Computed values

TiSi2 (Cmcm), free-standing 1.78 nm thick (001) film, 10 atomic layers | PBEsol on rescaled r2SCAN geometries (remark: this method missed its lab check on elements' work functions) | workfunction ϕ: 4.50 eV
OH/4H-SiC(0001) (1 ML, Si on-top sites), band of the antisymmetric N-C stretch of CH3 bonded to N (mixed with the rock of CH3 bonded to N; 3 modes per cell) at the reacting site after the step O-H* + Hf(NMe2)4 → O-Hf(NMe2)3* + HNMe2, 1.0 nm² surface cell | r2SCAN+rVV10 (remark: an idealized termination; the product may have lower forms) | intensity-weighted centroid of the harmonic frequencies: 1164 1/cm
amorphous Ga-Zn oxide (Ga:Zn = 2:1), Ga atom (bonded to 4 O at 1.82 to 1.86 Å) (the lower in coupling of 2 such), defect-free, quenched sample 3 | r2SCAN with semicore states (remark: such values missed their lab check; a learned potential made the glass) | ⁷¹Ga C_Q: 11.0 MHz
β-Ga$_2$O$_3$, K$_\text{Ga}$ center, charge +2, spin 2, on the Ga site with 4 O at a mean 1.84 Å, about C1 symmetry, nucleus: Ga with 6 O at 1.87 to 2.10 Å, 5.03 Å from the atom with the most spin | HSE06 (remark: a lower, rearranged state exists; the ground state is unsure; the isotropic part lacks core polarization) | smallest-magnitude principal value of the ⁶⁹Ga hyperfine tensor: -23.5 MHz | ⁶⁹Ga A-tensor eigenvalue of intermediate magnitude: -24.0 MHz | ⁶⁹Ga A-tensor eigenvalue of largest magnitude: -25.2 MHz
reaction I2* → 2 I* on Ru/Si-terminated CsCl-type RuSi(110) | rev-vdW-DF2 (remark: this method missed its lab check; no saddle, as the path falls straight to the products; a reactant or product has no intact minimum) | maximum energy along the proposed reaction path, relative to the gas-phase reactant: -1.22 eV
clean Ti(0001), C atom (in C4H10NSi; bonded to 2 H and Si, and to 2 Ti of the surface) of reacted SiMe2(NMe2)2 (split into C4H10NSi (on Ti), 2 × H (on Ti) and C2H6N (on Ti)), θ = 0.84 nm⁻² | r2SCAN ΔSCF on r2SCAN+rVV10 geometries (remark: its lab check passed, but had no case like this; other products may be lower) | C 1s BE (vs. E$_F$, one-point calibration to experiment): 283.65 eV
mixed adlayer of H$_2$S, SH and H on sphalerite-structure ZnS(110), formed by adsorbing one molecule per top-layer Zn and dissociating a third of the molecules, band of the S-H stretch of SH bonded to Zn (one mode per cell) at the reacting site before the step S-H* + MoO2Cl2 → S-MoO2Cl* + HCl, 1.2 nm² surface cell | PBEsol | wave number (harmonic): 2586 1/cm
near-interface Ga vacancy, HfO$_2$ on (110) GaAs, 5.0 Å into the GaAs from interface 2, the lower (110) face of GaAs against HfO2, at a site bonded to 4 As, Fermi level at the VBM of GaAs, against α-Ga | HSE06 (remark: one site in one model; a broken-symmetry spin state; a hybrid's energy for a metal is a doubtful reference; not checked against measurements) | formation energy of the defect with charge q = -1: 4.20 eV
clean Ir(111), C atom (bonded to H and 2 C; one of 2 alike) of intact adsorbed (1,5-cyclooctadiene)(ethylcyclopentadienyl)iridium, θ = 0.63 nm⁻² | RPBE ΔSCF on r2SCAN+rVV10 geometries (remark: its lab check passed, but had no case like this; partly dissociated, with a bond stretched by over 18%; a charge-transfer final state, so the main line may lie higher) | C 1s BE (vs. E$_F$, one-point calibration to experiment): 283.48 eV
Si(100)-(2×1) with the dangling bond of every dimer atom saturated by one Cl, surface Si atom (bonded to 3 Si, and to N of the adsorbate; 1.9 Å below the adsorbate-free surface's top heavy atom) beside reacted tBuNH2 (bonded to the surface, from which Cl came loose), θ = 0.85 nm⁻² | r2SCAN ΔSCF on r2SCAN+rVV10 geometries (remark: other products may be lower) | binding energy E$_b$ of the silicon 2p3/2 level with respect to the vacuum level of the surface without adsorbates (calibrated to one measured line): 106.01 eV | ΔBE(Si 2p3/2) vs. the substrate peak: 1.09 eV | initial-state term of ΔE$_B$(Si 2p3/2) relative to the substrate line: 0.94 eV | relaxation contribution to the Si 2p3/2 chemical shift with respect to the substrate peak: 0.15 eV
wurtzite AlN (P63mc), Ti on Al's site next to interstitial H, net spin 0 μB at charge +2 and 1 μB at charge +1, in a metastable form at charge +2 | r²SCAN (remark: one charge is never the lowest (negative U); the pair isn't bound at some charges; this method missed its lab check) | (+1/+2) thermodynamic transition level above the valence band edge: 2.22 eV | (+1/+2) thermodynamic transition level below the conduction band edge: 2.68 eV
hydroxylated ZrO$_2$(-111) of the monoclinic phase, with 4.5 bridging OH groups per nm², reaction O-Ti(NMe2)3* + H2O → O-Ti(NMe2)2(OH)* + HNMe2 (co-reactant's ligand exchange; following O-H* + Ti(NMe2)4 → O-Ti(NMe2)3* + HNMe2; the grafted Ti is bonded to two O of the surface), cell area 1.33 nm² | r2SCAN+rVV10 (remark: charges from the smooth valence density) | atoms-in-molecules (Bader) charge on the reacting titanium in the activated complex: 2.17 e | atoms-in-molecules (Bader) charge on the reacting nitrogen in the activated complex: -1.26 e | atoms-in-molecules (Bader) charge on the reacting oxygen in the activated complex: -1.28 e | atoms-in-molecules (Bader) charge on the reacting hydrogen in the activated complex: 0.56 e
GaP, Ir$_\text{Ga}$ center, minimum-energy configuration at every charge state | r²SCAN (remark: the spin is unsure; not checked against measurements) | isotropic elastic dipole in charge state -1 with the Fermi level at the VBM (positive for lattice expansion): -1.7 eV
a-In–Ga–Zn–O with cation ratio In:Ga:Zn = 5:1:6, Zn atom (bonded to 4 O; 3.15 Å from the defect) at an O vacancy holding one H (charge -1; as H on metal; the missing O was bonded to 3 In and 1 Zn; nearest metals Zn at 1.7 Å, In at 1.9 Å, In at 2.7 Å, Zn at 3.1 Å and In at 3.2 Å) | HSE06 on r2SCAN geometries (remark: such values missed their lab check; a learned potential made the glass; metals trap two of the electrons, and in HSE06 such forms are almost never as stable as charge +1) | QCC C_Q for Zn-67: -16.6 MHz
GaN, S$_\text{N}$-Mn$_\text{Ga}$ pair, M$_{tot}$ = 3 μ_B at q = +2, M$_{tot}$ = 4 μ_B at q = +1 | HSE06 (remark: the pair isn't bound at some charges; such values missed their lab check) | Franck–Condon shift d$_{FC}$ in charge state +2, from the geometry of charge state +1: 0.52 eV | S$_{HR}$ in charge state +2, from the geometry of charge state +1: 12 | ħΩ (charge +2, +2/+1 configuration coordinate): 37 meV | Franck–Condon shift d$_{FC}$ in charge state +1, from the geometry of charge state +2: 0.63 eV | S$_{HR}$ in charge state +1, from the geometry of charge state +2: 14 | ħΩ (charge +1, +2/+1 configuration coordinate): 40 meV
fluorinated monoclinic HfO2(001), with 7.6 bridging F per nm², C atom (bonded to 3 H and C; C-C 1.53 Å) of intact adsorbed ZnEt2, coverage 0.95 per nm² | r2SCAN on r2SCAN+rVV10 geometries (remark: one of several forms of this termination; the surface is metastable, as it has a lower form) | C Bader charge (ground state): 0.00 e | q$_{Bader}$(C) with the core hole (hole charge included): -1.07 e | change in adsorbate Bader electron population from the ground state to the core-hole state (overestimates electron transfer): 0.11